{"compound": "monoclinic Cs2TlBaBr6", "space_group": "P21/c", "method": "r2SCAN+rVV10", "mean Bader basin volume V_Bader of Cs [Å^3]": 40.1, "mean Bader basin volume V_Bader of Tl [Å^3]": 24.4, "mean Bader basin volume V_Bader of Ba [Å^3]": 27.8, "mean Bader basin volume V_Bader of Br [Å^3]": 43.8}
{"compound": "MgPt4P6", "space_group": "C2/c", "method": "r2SCAN", "mean Bader basin volume V_Bader of Mg [Å^3]": 7.0, "mean Bader basin volume V_Bader of Pt [Å^3]": 21.7, "mean Bader basin volume V_Bader of P [Å^3]": 15.0}
{"compound": "La2Rh4PtGe3", "space_group": "P-4m2", "method": "r2SCAN", "mean Bader basin volume V_Bader of La [Å^3]": 20.5, "mean Bader basin volume V_Bader of Rh [Å^3]": 19.3, "mean Bader basin volume V_Bader of Pt [Å^3]": 20.7, "mean Bader basin volume V_Bader of Ge [Å^3]": 16.1}
{"compound": "Rb2NpSbTe4", "space_group": "P2/m", "method": "r2SCAN+rVV10", "mean Bader basin volume V_Bader of Rb [Å^3]": 30.1, "mean Bader basin volume V_Bader of Np [Å^3]": 24.2, "mean Bader basin volume V_Bader of Sb [Å^3]": 25.9, "mean Bader basin volume V_Bader of Te [Å^3]": 48.3}
{"compound": "orthorhombic Sr2Pd5Cu5", "space_group": "Pmmm", "method": "r2SCAN", "mean Bader basin volume V_Bader of Sr [Å^3]": 17.4, "mean Bader basin volume V_Bader of Pd [Å^3]": 19.0, "mean Bader basin volume V_Bader of Cu [Å^3]": 14.9}
{"compound": "GeTaF7", "space_group": "P21", "method": "r2SCAN+rVV10", "mean Bader basin volume V_Bader of Ge [Å^3]": 16.1, "mean Bader basin volume V_Bader of Ta [Å^3]": 8.7, "mean Bader basin volume V_Bader of F [Å^3]": 13.2}
{"compound": "Ca4ScIn5", "space_group": "P4/mmm", "method": "r2SCAN", "mean Bader basin volume V_Bader of Ca [Å^3]": 15.4, "mean Bader basin volume V_Bader of Sc [Å^3]": 14.1, "mean Bader basin volume V_Bader of In [Å^3]": 38.8}
{"compound": "cubic cesium europium chloride", "method": "r2SCAN+rVV10", "mean Bader basin volume V_Bader of Cs [Å^3]": 42.8, "mean Bader basin volume V_Bader of Eu [Å^3]": 19.4, "mean Bader basin volume V_Bader of Cl [Å^3]": 36.7}